Simulation summary

| Compound | Symmetry | Functional | Result |
|---|---|---|---|
| Bi2Co3O9 | I23 | r2SCAN | calculated band gap 0.18 eV |
| InGeAsS | P63mc | r²SCAN+rVV10 | energy above competing phases 49 meV/atom |